First-principles data

Calculations on ordered Na$_{0.75}$Li$_{0.25}$I (Pm$\bar{3}$m) with r2SCAN yield a volume of 32.2 Å³/atom.
With PBEsol, we obtain for PdRu (C2/m) a density of 12.37 g/cm³, a mean distance to the nearest neighbour of 2.611 Å, a lattice constant a of 9.841 Å, a lattice constant b of 2.710 Å, a lattice constant c of 4.712 Å and a β of the conventional cell of 117.6 °.
With PBE, we obtain for neutral lithium at an interstitial site (Li$_\text{i}$) in Ge$_{5}$Si$_{5}$Sn$_{4}$ (P1) (periodic cell with 28 atoms) (remark: doubtful) a density of states within about 0.4 eV of the Fermi level of 0.160 states/eV per atom.
With PBE, we obtain for the (10$\bar{1}$0) TaW$_{2}$ surface (P$\bar{3}$m1) (7.9 Å thick layer) a mean distance to the nearest neighbour of 2.617 Å, a distance between the film's outermost nuclei of 6.189 Å and a shortest distance between two atoms of 2.554 Å.